According to DFT-PBEsol, the step along [0001] on the (10-10) surface of Co [P63/mmc] (unreconstructed, terrace ending in a close pair of planes, one layer high, from the vicinal (2-1-10) surface with terraces 3.7 Å wide, lowest-energy edge termination in PBEsol, whose least coordinated atom is Co with 7 neighbours, mean over the Co atoms with 11 neighbours within 2.92 Å) has a displacement u_⊥ from the bulk lattice site (normal to the vicinal plane, positive outwards) of 0.05 Å, an average bond length change relative to bulk of -0.4 %, a centroid of the occupied d-projected DOS with respect to E_F of -2.24 eV and a magnetic moment on the atom of 1.59 Bohr magnetons.